Crystal & Space group & System & Method & Remark & Computed E_g [eV] & experiment \\
\hline
CuSiTe3 & R-3 & - & DFT (LDA) & - & 0.0 & - \\
Ta4Cr & R-3m & on the lattice of V4Cr & DFT-HSE06 & - & 0.0 & - \\
SnHf2SiO8 & No. 10 & - & DFT-HSE06 & - & 4.1 & - \\
Rb2LiBi & Cmcm & - & DSH & - & 1.2 & - \\
cubic antiperovskite Sr3GeO & Pm-3m & - & r2SCAN+rVV10 & doubtful: the gap is so narrow that the bands may be crossed or inverted & 0.1 & - \\
Li6Ag2B & No. 225 & in the Pd6Ag2B lattice & DFT-HSE06 & - & 0.0 & - \\
Mg2Hg2Se3Te & No. 160 & +2% (11-20) biaxial strain & r2SCAN+SOC & doubtful: the gap is so narrow that the bands may be crossed or inverted & 0.1 & - \\
AsTe2 & C2/m & - & HSE06+D3(BJ) & - & 0.4 & - \\
Sc5Al3N8 & No. 71 & - & DFT-HSE06 & - & 1.5 & - \\
Cd2SnO4 & Pbam & +2.25% uniaxial strain along [001] & GW (G0W0@HSE06) & - & 2.1 & - \\
Fr2Na3Cl5 & C2/m & - & DFT-PBEsol & - & 4.3 & - \\
WZrC2 & No. 166 & - & DFT-HSE06 & - & 0.0 & - \\
Na2MgSnBr6 & R3 & - & vdW-DF & - & 3.2 & - \\
tungsten phosphide & No. 194 & starting from the NiAs-type structure & DFT-r2SCAN & - & 0.0 & WP (B31, Pnma): band gap 0 eV (a metal, no gap) \\
MgHg2Zn3S6 & No. 156 & P = 2 GPa & DFT-r2SCAN & - & 1.3 & - \\
LaLuNb2S8 & No. 82 & - & r2SCAN+D3(BJ)-ATM & - & 1.2 & - \\
ScCu2Ga & P4/mmm & - & DFT-PBEsol & - & 0.0 & - \\
MgCdSe2 & No. 115 & -1.2% (001) biaxial strain & HSEsol & - & 2.3 & - \\
Mg3CdTeS3 & R3m & -0.5% uniaxial strain along [11-20] & DFT-HSE06 & - & 2.5 & - \\
Ba2Tl2O5 & No. 46 & - & DFT-HSE06 & - & 0.0 & - \\
germyl chloride & No. 36 & - & GW (G0W0@HSE06) & - & 8.2 & - \\
Sn2Si7C & No. 160 & -1.5% (0001) biaxial strain & DFT-HSE06 & - & 0.0 & - \\
Ti2RuZn & No. 123 & uniaxially strained by +1% along [001] & MS1 & - & 0.0 & - \\
Ag2InSn3 & No. 42 & - & DFT-HSE06 & - & 0.0 & - \\
Cu2MnZrSe4 & Fmm2 & - & HISS & - & 2.6 & - \\
CaMn2As2 & No. 164 & +1% (0001) biaxial strain & MS2 & not the ground state & 0.0 & - \\
MgZnSe2 & No. 160 & -2.4% (0001) biaxial strain & GW (G0W0@PBE) & - & 3.0 & - \\
Zr2AgAl & I4/mmm & - & HSE12s & - & 0.0 & - \\
YLuAl2O6 & No. 148 & - & DFT-HSE06 & - & 6.3 & - \\
Ba2MgAu & P3m1 & - & DFT-HSE06 & - & 0.0 & - \\
Cd3S2Te & No. 160 & - & DFT-HSE06 & - & 0.8 & - \\
AgCuAl2 & No. 119 & - & DFT-HSE06 & - & 0.0 & - \\